Calculated properties

Task: estimate the r2SCAN+D3(BJ) result for Ag$_{2}$CuAlSn (Fmm2).
Answer: density of states within about 0.4 eV of the Fermi level 0.342 states/eV per atom

Q: What does TPSS give for a neutral In antisite on the Al site (InAl) (site 2 of 2) in ordered In$_{0.4}$Al$_{0.6}$P (I-4m2) (vs. pure elements, 30 atoms/cell) (remark: doubtful: it includes the strain energy of another functional's geometry)?
A: The formation energy is 0.9 eV.

Q: What does HSE give for the (100) surface of RhCoP (P4/nmm) (8.8-Å-thick slab)?
A: The density of states within about 0.2 eV of the Fermi level is 0.486 states/eV per atom.

Q: What does HISS+SOC give for a free-standing 2D crystal of Al$_{2}$Te$_{5}$ (C2/m) (2 layers thick)?
A: The calculated band gap is 1.8 eV.

Q: What does HSE give for Cr at the Nb position (CrNb) in pyrochlore Ca$_{2}$Nb$_{2}$O$_{7}$ (substitution level 1/8) (remark: doubtful: the run may have ended in a false, metastable or unconverged electronic or spin state)?
A: The substitution energy is 5.4 eV.

Q: What does r²SCAN give for Zr$_{2}$Pt$_{2}$GaSb (I-42d)?
A: The hole mass (harmonic mean over directions) is 0.524 m_e.

Task: estimate the LDA (VWN) result for Ni at the Cu position (NiCu) (8-fold site) in Ag$_{5}$Cu$_{4}$ (I4/mmm) (with 25% nickel).
Answer: density of states within about 0.4 eV of the Fermi level 0.427 states/eV per atom

Task: estimate the SOGGA result for Pt at the Pd position (PtPd) (site 3 of 3) in Pd$_{5}$Sn (C2/m) (substitution level 1/30).
Answer: substitution energy 0.2 eV

Task: estimate the GGA-PBEsol result for the (100) surface of Y4SiSe3 (I4/mmm) (5.7 Å film).
Answer: work function 3.2 eV

Q: What does mBEEF give for ScZrNi$_{4}$Al$_{2}$ (P-6m2) (remark: doubtful: it includes the strain energy of another functional's geometry)?
A: The formation energy is -0.7 eV/atom.

Task: estimate the GGA-PBEsol result for the (100) surface of Ta$_{4}$Nb$_{5}$ (I4/mmm) (9.8-Å-thick slab).
Answer: density of states within about 0.2 eV of the Fermi level 0.846 states/eV per atom

Task: estimate the GGA-PBEsol result for CrCo$_{5}$ (C2/m) (remark: doubtful; without LO-TO splitting).
Answer: highest zone-center phonon frequency 272 cm-1

Q: What does GGA-PBEsol give for Mo substituting for Cr in quaternary Heusler CrFeCoGa (F-43m) (1 in 8)?
A: The density of states within about 0.4 eV of the Fermi level is 0.970 states/eV per atom, the spin polarisation near the Fermi level is 76.11 %, the net spin moment of the cell is 16.07 μB and the largest spin moment on one atom is 1.474 μB.

Q: What does GAM give for Ta at the Hf position (TaHf) in HfNi$_{2}$ZnAl$_{4}$ (I4/mmm) (substitution level 1/4)?
A: The density of states within about 0.4 eV of the Fermi level is 0.358 states/eV per atom.

Q: What does r²SCAN give for the (11-20) surface of LaIrCoO$_{6}$ (P312) (7.6-Å-thick slab)?
A: The mean distance to the nearest neighbour is 1.883 Å, the distance between the film's outermost nuclei is 7.255 Å and the shortest distance between two atoms is 1.679 Å.

Q: What does PET-MAD-S 1.6 (machine-learned potential) give for Ba$_{2}$Rh (P-3m1) (remark: without LO-TO splitting)?
A: The highest zone-center phonon frequency is 109 cm-1.

Q: What does GGA-PBEsol give for La$_{3}$Pd$_{2}$CuAl$_{3}$ (P-62m)?
A: The bulk modulus is 84 GPa.

Q: What does PET-OMAD-S (machine-learned potential) give for BaMgAgGe$_{2}$ (I-4m2)?
A: The shear modulus (Hill average) is 36.02 GPa, the Young's modulus (Hill average) is 88.39 GPa, the elastic constant C11 is 99.34 GPa, the elastic constant C12 is 23.59 GPa, the elastic constant C13 is 37.19 GPa and the elastic constant C33 is 91.09 GPa.

Task: estimate the GGA-PBEsol result for the (100) surface of perovskite SrHfS3 (Pnma) (10.6 Å film).
Answer: surface energy 0.7 J/m2

Task: estimate the HSE result for the (010) surface of Hf$_{3}$Mo$_{2}$Pd (Cmmm) (20.6-Å-thick slab).
Answer: work function 4.5 eV

Q: What does GGA-PBEsol give for the (110) surface of Sc$_{2}$IrCo (Fm-3m) (6.7-Å-thick slab) (remark: doubtful)?
A: The net magnetic moment is 0.0 μB/atom.

Q: What does r2SCAN+D3(BJ) give for Sb$_{2}$S$_{3}$ (P2$_{1}$/m)?
A: The mean spacing of the layers is 5.540 Å.

Q: What does r²SCAN give for HfOsAs (P-62m)?
A: The volume is 16 Å³/atom.

Q: What does HSE give for Cd$_{3}$Hg$_{4}$ZnS$_{8}$ (Pm)?
A: The calculated widest gap near the Fermi level is 1.244 eV and the calculated gap between filled and empty levels is 1.244 eV.